First-principles data

ordered In0.5Ga0.5Se0.75Te0.25 (Cm), +3% biaxial strain in (100), no Poisson relaxation by PET-OMAD-S+D3(BJ) (machine-learned potential) -> strain energy 14.26 meV per atom, average in-plane stress (tensile positive) 2.721 GPa
Ba3In2O6 (I4/mmm), -1.6% (100) biaxial strain by CHGNet 0.3.0+D3(BJ) (machine-learned potential) -> strain energy 2.466 meV per atom, average in-plane stress (tensile positive) -1.617 GPa
TiCo6Ge6 (P6/mmm), -3.6% biaxial strain in the (11-20) plane by GGA-PBEsol (remark: doubtful) -> strain energy 48.70 meV per atom
Mg2ZnO3 (P-3m1), uniaxial strain ε = +2% along [0001] by GGA-PBE -> strain energy 3.286 meV per atom, longitudinal stress in uniaxial tension (+) or compression (−) 5.657 GPa
ordered CuZnAs0.25P0.75 (P-43m), +1.5% (001) biaxial strain by LDA (remark: doubtful) -> strain energy 1.643 meV per atom
NbSeI2, sheet, +1.2% biaxial strain in its plane by PET-MAD-S 1.6 (machine-learned potential) -> strain energy 2.103 meV per atom, average in-plane stress σ2D (+ tensile, − compressive) 0.553 N/m
CuTlSe2 (I-42d), -2.25% (110) biaxial strain by PBE+D3(BJ) -> strain energy 6.934 meV per atom, average in-plane stress (tensile positive) -1.976 GPa
ordered In0.5Ga0.5N (R3m), -1.2% (0001) biaxial strain by PET-MAD-S 1.6 (machine-learned potential) -> strain energy 4.152 meV per atom, average in-plane stress (tensile positive) -4.149 GPa
In2GaAs3 (Imm2), strained +4.5% in shear between [001] and [100] by GGA-PBE -> strain energy 6.418 meV per atom, shearing stress 1.674 GPa
Li2PbSn (P4/mmm), uniaxial strain ε = -3% along [110] by GGA-PBE (remark: doubtful) -> strain energy 2.893 meV per atom
ordered In0.25Ga0.25Al0.5As0.25Sb0.75 (Pm), uniaxial strain ε = +2% along [010] by MACE-MPA-0 (machine-learned potential) -> strain energy 2.145 meV per atom, longitudinal stress in uniaxial tension (+) or compression (−) 1.161 GPa
Pt, +0.8% (001) biaxial strain by GFN1-xTB (tight binding) -> strain energy 0.182 meV per atom, average in-plane stress (tensile positive) 0.155 GPa